## CaPb4Te2Se3 in Cm
GFN1-xTB (tight binding) results
energy of mixing from CaPb4Te5 and CaPb4Se5 in the I4/m structure: 2.856 meV/atom

## CaPb4TeSe4 in I4/m
GFN1-xTB (tight binding) results
energy of mixing from CaPb4Te5 and CaPb4Se5 in the I4/m structure: -9.150 meV/atom